Simulation summary

compound & case & theory & remark & defect level (0/-1) above E_V of silicon [eV] \\
\hline
Si vacancy with added H near the interface of SiO2 on Si(001) (model 3) & 3.4 Å from interface 1 on the Si side & r²SCAN & one site in one model; includes a wider rearrangement of the stack; the same calculation in HSE06 missed its lab check & 0.23 \\